Calculated properties

Calculations on a parallel heterobilayer of ZrSe2 on GaSe with AbbA CaB stacking (sites lettered from the bottom, anions in capitals, strained to a common lattice) with optB86b-vdW (remark: not checked against measurements) yield an out-of-plane potential difference (top minus bottom, in vacuum) of 12.9 mV, an interlayer shear mode frequency in the rigid-layer approximation of 11.3 1/cm and an interlayer breathing frequency ωLB in the rigid-layer model of 27.5 1/cm.
Calculations on 3R-type bilayer BN with stacking sequence Ab-Bc (under a vertical pressure of 8 GPa, sites lettered from the bottom, anions in capitals) with rev-vdW-DF2 (remark: not checked against measurements) yield an out-of-plane potential difference (top minus bottom, in vacuum) of 330.6 mV, an interlayer shear mode frequency in the rigid-layer approximation of 61.8 1/cm, an interlayer breathing frequency ωLB in the rigid-layer model of 164.5 1/cm and a change in average atomic-site electrostatic potential from the bottom layer to the top layer of 320.3 mV.
Calculations on a stack of α-In2Se3-type In2S3 (fourfold side up), α-In2Se3-type In2S3 (fourfold side down) and α-In2Se3-type In2S3 (fourfold side up) (bottom to top) in AcBbA BcCaB CbAaC stacking (sites lettered from the bottom, anions in capitals) with HSE06-D3(BJ) on r2SCAN+rVV10 geometries (remark: not checked against measurements) yield an out-of-plane potential difference (top minus bottom, in vacuum) of 1706.7 mV and an out-of-plane polarization P_2D (positive upward) of 15.111 pC/m.
Calculations on a 5-layer stack of MoS2 in AbA BcB CbC BcB AbA stacking (sites lettered from the bottom, anions in capitals) with HSE06-D3(BJ) on r2SCAN+rVV10 geometries (remark: not checked against measurements) yield an out-of-plane potential difference (top minus bottom, in vacuum) of 0.0 mV and an out-of-plane polarization P_2D (positive upward) of 0.000 pC/m.
With rev-vdW-DF2, we obtain for 2L MoSe2 (3R, AbA/BcB) (under a vertical pressure of 1 GPa, sites lettered from the bottom, anions in capitals) (remark: not checked against measurements) an out-of-plane potential difference (top minus bottom, in vacuum) of -67.8 mV, an interlayer shear mode frequency in the rigid-layer approximation of 20.9 1/cm, an interlayer breathing frequency ωLB in the rigid-layer model of 35.3 1/cm, an energy spacing between the highest and second-highest valence bands at K of 75 meV and a change in average atomic-site electrostatic potential from the bottom layer to the top layer of -64.4 mV.
Calculations on a bilayer of MoSSe (S-Mo-Se from the bottom) on WSe2 midway between AbA BaB and AbA CbC stacking (sites lettered from the bottom, anions in capitals, strained to a common lattice) with rev-vdW-DF2 (remark: not checked against measurements) yield an out-of-plane potential difference (top minus bottom, in vacuum) of 602.2 mV.
With optB86b-vdW, we obtain for an R-type H-MoTe2 homobilayer with AbA BcB registry (under a vertical pressure of 2 GPa, sites lettered from the bottom, anions in capitals) (remark: not checked against measurements) an out-of-plane potential difference (top minus bottom, in vacuum) of -83.5 mV, an interlayer shear mode frequency in the rigid-layer approximation of 21.6 1/cm, an interlayer breathing frequency ωLB in the rigid-layer model of 33.8 1/cm, an energy spacing between the highest and second-highest valence bands at K of 102 meV and a change in average atomic-site electrostatic potential from the bottom layer to the top layer of -78.3 mV.
With optB86b-vdW, we obtain for a parallel bilayer of SnS2 on H-MoTe2 in AbA BcA stacking (sites lettered from the bottom, anions in capitals, strained to a common lattice) (remark: not checked against measurements) an out-of-plane potential difference (top minus bottom, in vacuum) of -299.4 mV, an interlayer shear mode frequency in the rigid-layer approximation of 20.1 1/cm and an interlayer breathing frequency ωLB in the rigid-layer model of 30.7 1/cm.
Calculations on an anti-aligned SnS2-on-GaS bilayer in the AbbA CbA registry (sites lettered from the bottom, anions in capitals, strained to a common lattice) with optB86b-vdW (remark: not checked against measurements) yield an out-of-plane potential difference (top minus bottom, in vacuum) of -41.5 mV, an interlayer shear mode frequency in the rigid-layer approximation of 18.3 1/cm and an interlayer breathing frequency ωLB in the rigid-layer model of 30.8 1/cm.
Calculations on a bilayer of MoSSe (Se-Mo-S from the bottom) on MoSe2 in AbA AbA stacking (sites lettered from the bottom, anions in capitals, strained to a common lattice) with HSE06-D3(BJ) on r2SCAN+rVV10 geometries (remark: not checked against measurements) yield an out-of-plane potential difference (top minus bottom, in vacuum) of -767.4 mV.
With HSE06-D3(BJ) on r2SCAN+rVV10 geometries, we obtain for a parallel bilayer of PtSe2 on HfSe2 in AbC CaB stacking (sites lettered from the bottom, anions in capitals, strained to a common lattice) (remark: not checked against measurements) an out-of-plane potential difference (top minus bottom, in vacuum) of 49.8 mV.
With rev-vdW-DF2, we obtain for an antiparallel bilayer of WS2 on MoS2 midway between AbA BaB and AbA CbC stacking (sites lettered from the bottom, anions in capitals, strained to a common lattice) (remark: not checked against measurements) an out-of-plane potential difference (top minus bottom, in vacuum) of 30.8 mV.
With optB86b-vdW, we obtain for an antiparallel bilayer of HfSe2 on ZrSe2 in AbC CbA stacking (sites lettered from the bottom, anions in capitals, strained to a common lattice) (remark: not checked against measurements) an out-of-plane potential difference (top minus bottom, in vacuum) of 51.2 mV.
With optB86b-vdW, we obtain for bilayer α-In2Se3 with oppositely polarized layers (tetrahedral sides inward) in AcBbA BcCaB registry (sites lettered from the bottom, anions in capitals) (remark: not checked against measurements; a layer's own planes slip at some shifts, so it may keep its form only by symmetry) an out-of-plane potential difference (top minus bottom, in vacuum) of -10.3 mV, an interlayer shear mode frequency in the rigid-layer approximation of 12.0 1/cm, an interlayer breathing frequency ωLB in the rigid-layer model of 21.0 1/cm and a change in average atomic-site electrostatic potential from the bottom layer to the top layer of -10.8 mV.
With rev-vdW-DF2, we obtain for an antiparallel bilayer of SnS2 on HfS2 midway between AbC AcB and AbC BaC stacking (sites lettered from the bottom, anions in capitals, strained to a common lattice) (remark: not checked against measurements) an out-of-plane potential difference (top minus bottom, in vacuum) of -8.4 mV.
With optB86b-vdW, we obtain for an antiparallel bilayer of GaSe-type AlTe on InSe in AbbA BaaB stacking (sites lettered from the bottom, anions in capitals, strained to a common lattice) (remark: not checked against measurements) an out-of-plane potential difference (top minus bottom, in vacuum) of 153.4 mV, an interlayer shear mode frequency in the rigid-layer approximation of 12.3 1/cm and an interlayer breathing frequency ωLB in the rigid-layer model of 24.7 1/cm.
Calculations on a bilayer van der Waals heterostructure of PtS2 on GaS in the antiparallel AbbA BaC configuration (sites lettered from the bottom, anions in capitals, strained to a common lattice) with rev-vdW-DF2 (remark: not checked against measurements) yield an out-of-plane potential difference (top minus bottom, in vacuum) of -113.9 mV, an interlayer shear mode frequency in the rigid-layer approximation of 15.1 1/cm and an interlayer breathing frequency ωLB in the rigid-layer model of 30.3 1/cm.
Calculations on a bilayer of GaSe-type Ga2SSe (Se-Ga-Ga-S from the bottom) on H-MoTe2 in AbA CaaC stacking (sites lettered from the bottom, anions in capitals, strained to a common lattice) with optB86b-vdW (remark: not checked against measurements) yield an out-of-plane potential difference (top minus bottom, in vacuum) of -176.3 mV, an interlayer shear mode frequency in the rigid-layer approximation of 13.2 1/cm and an interlayer breathing frequency ωLB in the rigid-layer model of 25.0 1/cm.
With HSE06-D3(BJ) on r2SCAN+rVV10 geometries, we obtain for a vdW stack of 5 WSe2 monolayers ordered AbA/BcB/AbA/BcB/AbA from the bottom up (sites lettered from the bottom, anions in capitals) (remark: not checked against measurements) an out-of-plane potential difference (top minus bottom, in vacuum) of 0.0 mV and an out-of-plane polarization P_2D (positive upward) of 0.000 pC/m.
With optB86b-vdW, we obtain for an antiparallel PtSe2/SnS2 heterobilayer with AbC BaC stacking (PtSe2 on top) (sites lettered from the bottom, anions in capitals, strained to a common lattice) (remark: not checked against measurements) an out-of-plane potential difference (top minus bottom, in vacuum) of -99.5 mV, an interlayer shear mode frequency in the rigid-layer approximation of 16.6 1/cm and an interlayer breathing frequency ωLB in the rigid-layer model of 27.0 1/cm.
Calculations on single-layer ZrS2 stacked on single-layer GaSe in the parallel AbbA BcA arrangement (sites lettered from the bottom, anions in capitals, strained to a common lattice) with rev-vdW-DF2 (remark: not checked against measurements) yield an out-of-plane potential difference (top minus bottom, in vacuum) of -72.8 mV, an interlayer shear mode frequency in the rigid-layer approximation of 16.3 1/cm and an interlayer breathing frequency ωLB in the rigid-layer model of 33.6 1/cm.
With HSE06-D3(BJ) on r2SCAN+rVV10 geometries, we obtain for a bilayer of WSSe (S-W-Se from the bottom) in AbA AbA stacking (sites lettered from the bottom, anions in capitals) (remark: not checked against measurements) an out-of-plane potential difference (top minus bottom, in vacuum) of 1464.6 mV.
With rev-vdW-DF2, we obtain for a parallel bilayer of MoSe2 on WSe2 midway between AbA BcB and AbA CaC stacking (sites lettered from the bottom, anions in capitals, strained to a common lattice) (remark: not checked against measurements) an out-of-plane potential difference (top minus bottom, in vacuum) of -35.9 mV.
Calculations on a parallel bilayer of HfS2 on H-MoTe2 in AbA BcA stacking (sites lettered from the bottom, anions in capitals, strained to a common lattice) with optB86b-vdW (remark: not checked against measurements; rough, as the gap is nearly or fully closed) yield an out-of-plane potential difference (top minus bottom, in vacuum) of -301.5 mV, an interlayer shear mode frequency in the rigid-layer approximation of 16.3 1/cm and an interlayer breathing frequency ωLB in the rigid-layer model of 29.9 1/cm.
With HSE06-D3(BJ) on r2SCAN+rVV10 geometries, we obtain for a parallel bilayer of GaS on H-MoTe2 in AbA CaaC stacking (sites lettered from the bottom, anions in capitals, strained to a common lattice) (remark: not checked against measurements) an out-of-plane potential difference (top minus bottom, in vacuum) of 57.2 mV.
Calculations on a parallel bilayer of SnSe2 on ZrSe2 in AbC AbC stacking (sites lettered from the bottom, anions in capitals, strained to a common lattice) with HSE06-D3(BJ) on r2SCAN+rVV10 geometries (remark: not checked against measurements) yield an out-of-plane potential difference (top minus bottom, in vacuum) of -18.2 mV.
With rev-vdW-DF2, we obtain for a bilayer of WSSe (Se-W-S from the bottom) on MoSSe (Se-Mo-S from the bottom) in AbA AcA stacking (sites lettered from the bottom, anions in capitals, strained to a common lattice) (remark: not checked against measurements) an out-of-plane potential difference (top minus bottom, in vacuum) of -1390.5 mV.
With optB86b-vdW, we obtain for a parallel bilayer of SnSe2 on GaSe midway between AbbA BcA and AbbA CaB stacking (sites lettered from the bottom, anions in capitals, strained to a common lattice) (remark: not checked against measurements) an out-of-plane potential difference (top minus bottom, in vacuum) of -69.4 mV.
With optB86b-vdW, we obtain for a bilayer of α-In2Se3-type Ga2S3 (fourfold side down) in AbBcA BaAcB stacking (sites lettered from the bottom, anions in capitals) (remark: not checked against measurements) an out-of-plane potential difference (top minus bottom, in vacuum) of -2773.3 mV, an interlayer shear mode frequency in the rigid-layer approximation of 16.0 1/cm and an interlayer breathing frequency ωLB in the rigid-layer model of 29.1 1/cm.
With rev-vdW-DF2, we obtain for a bilayer of PtSSe (S-Pt-Se from the bottom) on H-MoTe2 in AbA AbC stacking (sites lettered from the bottom, anions in capitals, strained to a common lattice) (remark: not checked against measurements) an out-of-plane potential difference (top minus bottom, in vacuum) of 493.7 mV.
With rev-vdW-DF2, we obtain for the H-MoSTe/WSe2 van der Waals bilayer (AbA CaC, upper layer ordered S-Mo-Te from the interface) (sites lettered from the bottom, anions in capitals, strained to a common lattice) (remark: not checked against measurements) an out-of-plane potential difference (top minus bottom, in vacuum) of 1400.1 mV, an interlayer shear mode frequency in the rigid-layer approximation of 15.6 1/cm and an interlayer breathing frequency ωLB in the rigid-layer model of 28.5 1/cm.
Calculations on a parallel bilayer of Bi2Se3 on InSe in AbbA AbCaB stacking (sites lettered from the bottom, anions in capitals, strained to a common lattice) with HSE06-D3(BJ) on r2SCAN+rVV10 geometries (remark: not checked against measurements; rough at this method's coarser settings) yield an out-of-plane potential difference (top minus bottom, in vacuum) of -29.0 mV.